formula & symmetry & method & bulk modulus [GPa] \\
\hline
Cu3Mg & Pm-3m & EAM (force field) & 99 \\
AlGa₂N₂P & Imm2 & SevenNet-l3i5 (machine-learned potential) & 91 \\